With r2SCAN+rVV10, we obtain for 2H-phase MoTe2 (P63/mmc) with 2.08% F-for-Te substitution (dopant concentration 5.4×10²⁰ cm⁻³) (bulk layered crystal, periodic array of neutral dopants, at the undoped r2SCAN+rVV10 lattice, site symmetry m) (remark: not checked against measurements; another form is close in energy, and other methods may prefer it) a mean F nearest-neighbour bond length of 2.392 Å, a min. NN distance of F of 2.177 Å, a length of the longest bond between fluorine and its nearest neighbours of 2.821 Å, a shift of F away from its nominal lattice site of 0.69 Å, a net magnetic moment per dopant of 1 μB and an average nearest-neighbor distance of the replaced atom in the undoped crystal of 2.722 Å.